MACE-MPA-0+D3(BJ) (machine-learned potential) run on MgCd₃HgSeTe₄ (space group Cm, No. 8) finished: transverse speed of sound in a polycrystal = 1.422 km/s, elastic Debye temperature = 147.8 K
HSE06 run on Ca₄NiS₆ (space group R3̄c, No. 167) finished: hole mass (harmonic mean over directions) = 0.570 m_e
PET-OMat-S (machine-learned potential) run on NbCoNiAl (space group F-43m) finished: bulk modulus = 188 GPa
PBEsol run on Ir₂Ni₄In₂C (space group P4/mmm, No. 123), neutral antisite indium on the iridium sublattice, 36-site supercell (remark: doubtful: the average over energy may be far from the value at the Fermi level itself, and can even change the other way) finished: density of states within about 0.4 eV of the Fermi level = 0.492 states/eV per atom
HSE06 run on skutterudite iridium triarsenide, osmium atom occupying an iridium lattice site, 1/8 substitution finished: theoretical widest gap near the Fermi level = 0.656 eV, theoretical gap between filled and empty levels = 0.000 eV
HSE06 run on Mn₇FePd₆Ni₂ (space group C2, No. 5) (remark: not the ground state) finished: theoretical band gap = 0.00 eV
HSE06 run on InGaPAs (space group P2221) finished: elastic Debye temperature = 326.4 K
GAM run on RbCaCO3F (space group P-6m2), (11-20) surface, 10.2 Å film (remark: doubtful: it includes the strain energy of another functional's geometry) finished: surface energy = 0.42 J/m²
r²SCAN+rVV10 run on Y₃Fe₈Ni (space group R3̄m, No. 166), neutral yttrium vacancy (20-fold site), supercell size: 36 atoms, reference: pure elements (remark: doubtful: it includes the strain energy of another functional's geometry) finished: defect formation energy = 4.09 eV
MS0 run on NbMoSn₂S₈ (space group Pmm2, No. 25), neutral antisite niobium on the tin sublattice (site 2 of 2), supercell size: 24 atoms, reference: pure elements (remark: doubtful: it includes the strain energy of another functional's geometry) finished: defect formation energy = -2.87 eV
SevenNet-l3i5 (machine-learned potential) run on silver tetracyanoborate (space group P4̄3m, No. 215) finished: volume = 19.4 Å³ per atom
TPSS run on Mg4PdAg2 (space group R-3m) finished: density of states within about 0.4 eV of the Fermi level = 0.330 states/eV per atom